| Compound | System | Functional | Remark | Result |
|---|---|---|---|---|
| reconstructed variant of F-bearing amorphous SiO2 | one impact of a neutral 25 eV F atom, incident along the normal, on a line that passes 0.56 Å from F 1.4 Å below the top and 0.92 Å from Si 2.3 Å below the top, slab at 0 K, depths below the host's highest atom, negative above it | r2SCAN molecular dynamics | the slab is thin for this impact; one trajectory, not a mean; a learned potential made the glass | depth z of the projectile 41.7 fs into the simulation 1.36 Å; depth z of the projectile 100.2 fs into the simulation 1.76 Å; depth z of the projectile 143.5 fs into the simulation 1.08 Å; depth z of the projectile 160.8 fs into the simulation 1.00 Å; depth z of the projectile 220.7 fs into the simulation 1.12 Å |
| monoclinic HfO2(-111) after fluorination to a coverage of 18.3 F/nm² | one impact of a neutral 25 eV Kr atom, incident along the normal, aimed at a point 0.1 Å from the highest Hf atom, on a line that passes 0.54 Å from F 1.8 Å above the top and 0.10 Å from Hf at the top, slab at 0 K, depths below the host's highest atom, negative above it | r2SCAN molecular dynamics | one trajectory, not a mean | depth z of the projectile 1.3 fs into the simulation -5.08 Å; depth z of the projectile 9.8 fs into the simulation -4.43 Å; depth z of the projectile 18.4 fs into the simulation -3.79 Å; depth z of the projectile 29.1 fs into the simulation -3.08 Å; depth z of the projectile 41.1 fs into the simulation -2.48 Å; depth z of the projectile 56.6 fs into the simulation -1.88 Å |
| bare Si0.5Ge0.5(100), with buckled dimers (p(2×2)) | one impact of a neutral 50 eV Ar atom, incident along the normal, on a line that passes 0.80 Å from Ge at the top and 1.81 Å from Ge 1.5 Å below the top, slab at 0 K, depths below the host's highest atom, negative above it | r2SCAN molecular dynamics | one trajectory, not a mean | depth z of the projectile 0.8 fs into the simulation -3.77 Å; depth z of the projectile 5 fs into the simulation -3.12 Å; depth z of the projectile 9.2 fs into the simulation -2.47 Å; depth z of the projectile 13.5 fs into the simulation -1.82 Å; depth z of the projectile 18 fs into the simulation -1.18 Å; depth z of the projectile 20.2 fs into the simulation -0.94 Å |
| WS2 (monolayer) | one impact of a neutral 25 eV Ar atom, incident along the normal, aimed at a point 0.1 Å from the highest W atom, on a line that passes 1.77 Å from S at the top and 1.80 Å from S at the top, slab at 0 K, depths below the host's highest atom, negative above it | r2SCAN molecular dynamics | one trajectory, not a mean | depth z of the projectile 1.2 fs into the simulation -3.27 Å; depth z of the projectile 7.1 fs into the simulation -2.62 Å; depth z of the projectile 13.1 fs into the simulation -1.97 Å; depth z of the projectile 19.4 fs into the simulation -1.33 Å; depth z of the projectile 27.1 fs into the simulation -0.70 Å; depth z of the projectile 38.6 fs into the simulation -0.22 Å |
| Si(100)-2×1 fully covered by F-Si-Si-F dimers | one impact of a neutral 75 eV Ar atom, incident along the normal, aimed at a point 0.1 Å from the middle of the widest gap between the top atoms, on a line that passes 1.89 Å from Si 1.2 Å below the top and 0.15 Å from Si 2.5 Å below the top, slab at 0 K, depths below the host's highest atom, negative above it | r2SCAN molecular dynamics | the slab is thin for this impact; one trajectory, not a mean | depth z of the projectile 0.7 fs into the simulation -3.39 Å; depth z of the projectile 4.1 fs into the simulation -2.74 Å; depth z of the projectile 7.5 fs into the simulation -2.09 Å; depth z of the projectile 10.9 fs into the simulation -1.44 Å; depth z of the projectile 14.4 fs into the simulation -0.79 Å; depth z of the projectile 17.8 fs into the simulation -0.14 Å |
| Si3N4 (amorphous, with F and NH, rearranged) | one impact of a neutral 50 eV Ar atom, incident at 30° from the normal, on a line that passes 0.63 Å from N 1.0 Å below the top and 1.27 Å from H 0.8 Å below the top, slab at 0 K, depths below the host's highest atom, negative above it | r2SCAN molecular dynamics | the slab is thin for this impact; one trajectory, not a mean; a learned potential made the glass | depth z of the projectile 24.2 fs into the simulation -0.28 Å; depth z of the projectile 28 fs into the simulation 0.00 Å; depth z of the projectile 51.1 fs into the simulation 0.34 Å; depth z of the projectile 89.9 fs into the simulation -0.16 Å; depth z of the projectile 110.1 fs into the simulation -0.66 Å; depth z of the projectile 146.5 fs into the simulation -1.74 Å |
| pristine Ge(100) in the p(2×2) asymmetric-dimer structure | one impact of a neutral 25 eV Ar atom, incident along the normal, on a line that passes 1.00 Å from Ge 1.6 Å below the top and 1.57 Å from Ge 3.0 Å below the top, slab at 0 K, depths below the host's highest atom, negative above it | r2SCAN molecular dynamics | one trajectory, not a mean | depth z of the projectile 1.2 fs into the simulation -2.62 Å; depth z of the projectile 7.1 fs into the simulation -1.97 Å; depth z of the projectile 13 fs into the simulation -1.32 Å; depth z of the projectile 19 fs into the simulation -0.67 Å; depth z of the projectile 25.4 fs into the simulation -0.03 Å; depth z of the projectile 32.9 fs into the simulation 0.58 Å |
| initially bare TiN(100), after 5.6 exchanges per nm² of N for O | one impact of a neutral 25 eV Ar atom, incident along the normal, on a line that passes 1.02 Å from O at the top and 1.35 Å from Ti 0.2 Å below the top, slab at 0 K, depths below the host's highest atom, negative above it | r2SCAN molecular dynamics | one trajectory, not a mean | depth z of the projectile 38.5 fs into the simulation -0.50 Å; depth z of the projectile 75.9 fs into the simulation -0.37 Å; depth z of the projectile 126.4 fs into the simulation -1.50 Å; depth z of the projectile 157.3 fs into the simulation -2.74 Å; depth z of the projectile 171.3 fs into the simulation -3.35 Å; depth z of the projectile 199.4 fs into the simulation -4.56 Å |
| clean Mo(110) surface | one impact of a neutral 50 eV Ar atom, incident along the normal, on a line that passes 0.87 Å from Mo at the top and 0.84 Å from Mo 2.1 Å below the top, slab at 0 K, depths below the host's highest atom, negative above it | r2SCAN molecular dynamics | one trajectory, not a mean | depth z of the projectile 0.8 fs into the simulation -4.12 Å; depth z of the projectile 5 fs into the simulation -3.47 Å; depth z of the projectile 9.2 fs into the simulation -2.82 Å; depth z of the projectile 13.4 fs into the simulation -2.17 Å; depth z of the projectile 17.7 fs into the simulation -1.52 Å; depth z of the projectile 23 fs into the simulation -0.92 Å |
| clean W(110) surface | one impact of a neutral 50 eV Ar atom, incident at 55° from the normal, on a line that passes 1.28 Å from W at the top and 1.59 Å from W at the top, slab at 0 K, depths below the host's highest atom, negative above it | r2SCAN molecular dynamics | one trajectory, not a mean | depth z of the projectile 26 fs into the simulation -2.01 Å; depth z of the projectile 30.4 fs into the simulation -1.68 Å; depth z of the projectile 33.3 fs into the simulation -1.53 Å; depth z of the projectile 44.7 fs into the simulation -1.59 Å; depth z of the projectile 62.7 fs into the simulation -2.29 Å; depth z of the projectile 84.8 fs into the simulation -3.42 Å |